1. amorphous SiO2 with 4.1 OH per nm², tricarbonyl(1,3-cyclohexadiene)ruthenium adsorbed on a full inhibitor layer of trimethoxy(propyl)silane (bound by Si(nPr)(OMe)3 + H* → SiC5H13O2* + CH4O; 2.8 per nm²), 1.45 nm² cell: transition-state theory on r²SCAN+rVV10 (remark: not checked against measurements; one patch of a glass that a learned potential made; the slab has a lower form; with estimated vibrations) log10 of the first-order rate constant for molecular desorption in s⁻¹ at 150 °C 12.2